optB86b-vdW predicts that AlB₃Sb₂As₂ in Cm (remark: doubtful: it includes the strain energy of another functional's geometry) has an AlB₃As₄–AlB₃Sb₄ mixing energy (Cm endmembers as reference) of 80.21 meV/atom.